Calculated properties

r2SCAN-D4//ωB97X-D3(BJ) gives the gas-phase dissociative ionization e⁻ + BMe(AsH3) → B(AsH3)⁺ + CH3 + 2 e⁻ (remark: not checked against measurements; a ground state's spin is unsure) a thermodynamic threshold energy at 0 K of 10.49 eV.
r2SCAN + T-matrix and Boltzmann transport gives the point defect Co(Al) in AlN (neutral charge state, spin moment 4 μB, defect density 1×10²⁰ cm⁻³, within the RTA at 300 K) (remark: this method missed its lab check; leaves out scattering by the defect's spin or reorientation) an upper cutoff frequency for 50% of the cumulative phonon thermal conductivity of 3.3 THz and a phonon mean-free-path threshold below which 50% of heat conduction occurs of 480 nm.
GGA-PBEsol gives the N(As)-V(As) complex in GaAs (most stable configuration on the diffusion path) (remark: a rival form or path lies close; the same calculation in r2SCAN missed its lab check) a V_rel (q = +1, EF = VBM) of -37.4 Å3 and a ΔV_rel (q = +1, EF = EC) of -20.2 Å3.
scalar-relativistic MP2 gives the Be–V pair (neutral atoms, isolated) (lowest electronic state found, classical scattering, repulsive part of the potential, vs. center-of-mass energy) (remark: not checked against measurements; less sure, as one determinant describes the pair poorly) a diffusion cross section at 100 eV of 1.72 Å², a diffusion cross section at 300 eV of 0.896 Å², a diffusion cross section at 1000 eV of 0.362 Å² and a diffusion cross section at 3000 eV of 0.138 Å².
LC-ωPBE-D3(BJ)/SMD//B3LYP-D4 gives the aqueous cleavage of the Ga-O bond of Ga(OH)F(H2O)-OGa(OH)2(H2O) (a cluster model of Ga2O3) by HF2⁻ (3 further explicit waters, etchant at 1 mol/L, a path on which the metal first binds the new group) (remark: this method missed its lab check; includes the metal's uptake of water; the metal may hold too few waters; forms with a further bridge, which can be much lower, were left out) a G(reactant complex) − G(separated reactants) at 25 °C of -3.0 kJ mol⁻¹, a free energy of the Ga–F bond-forming transition state TS1 relative to the isolated reactants at 25 °C of 20.3 kJ mol⁻¹, a ΔG(INT1) at 25 °C relative to separated reactants (scissile bond intact, incoming non-water ligand coordinated to the metal) of -24.9 kJ mol⁻¹, a G_rel(TS2) at 25 °C (Ga–F bond making, isolated reactants = 0) of 0.2 kJ mol⁻¹, a Gibbs free energy change at 25 °C from the separated reactants to the second intermediate, with the bond intact and a new non-water ligand on the metal center of -41.8 kJ mol⁻¹ and a Gibbs free energy of TS3 (Ga-O bond cleavage) relative to the separated reactants at 25 °C of -5.9 kJ mol⁻¹.
ωB97M-V//ωB97X-D3(BJ) predicts that the gas-phase dissociative ionization e⁻ + InMe2(OH) → InMe2⁺ + OH + 2 e⁻ (remark: not checked against measurements) has a thermodynamic threshold energy at 0 K of 9.81 eV.
HSE06 + Boltzmann transport with a constant mean free path predicts that Ru7B3 in P63mc (geometry optimized at the r²SCAN level) (remark: not checked against measurements) has a [ρ(B) − ρ(0)]/ρ(0) (orbital, B ⊥ J, mean of three axes, Bλ = 100 T nm) of 3.4 %, a [ρ(B) − ρ(0)]/ρ(0) (orbital, B ⊥ J, mean of three axes, Bλ = 1000 T nm) of 67 %, a longitudinal orbital MR (three-axis average, field × mean free path = 100 T nm) of 1.5 % and a longitudinal orbital MR (three-axis average, field × mean free path = 1000 T nm) of 22 %.
HSE06 on r2SCAN geometries gives an In atom (bonded to 6 O; 2.59 Å from the defect) at interstitial H (charge +1; as a hydroxyl; nearest metals In at 2.6 Å, Zn at 2.6 Å, In at 2.7 Å, In at 2.9 Å and In at 3.0 Å) in indium zinc oxide (amorphous, 1 In per 1 Zn) (remark: such values missed their lab check, which had only other elements; a learned potential made the glass; includes a lasting rearrangement of the glass) a C_Q (e²qQ/h) of ¹¹⁵In of -213 MHz.
r2SCAN-D4//ωB97X-D3(BJ) predicts that the gas-phase abstraction Ru(acac)2(CO)2 + H → Ru(CH3C(O)CHC(CH2)O)(acac)(CO)2 + H2 (acac: acetylacetonate) (remark: the same calculation in ωB97M-V missed its lab check on activation energies) has a doublet TS enthalpy relative to isolated reactants (T = 298 K) of -2.3 kJ mol⁻¹.
LC-ωPBE-D3(BJ)/SMD//B3LYP-D4 predicts that the aqueous cleavage of the Si-C bond of Si(CH3)2(OH)-CH3 (a cluster model of a low-k organosilicate) by water (3 further explicit waters, in pure water, dissociative path) (remark: this method missed its lab check; no saddle was found, so a constrained structure stands in for it) has a Gibbs free energy of TS2 (Si–O bond formation and 3 H transfers) relative to the separated reactants at 25 °C of 124.7 kJ mol⁻¹.
RPBE gives cubic Al3Zr (remark: not checked against measurements) a ρ₀λ figure of merit in the constant-mean-free-path approximation of 9.71 ×10⁻¹⁶ Ω m².
r2SCAN+rVV10//rev-vdW-DF2 predicts that adsorbed CO on Ni–Si-terminated NiSi(010) (lattice constants ordered b < a < c) (remark: the same calculation in rev-vdW-DF2 missed its lab check) has a chemisorption or physisorption energy (negative if bound) of -1.35 eV and a formation energy E_f with respect to gaseous CH4, H2O and H2 of 1.72 eV.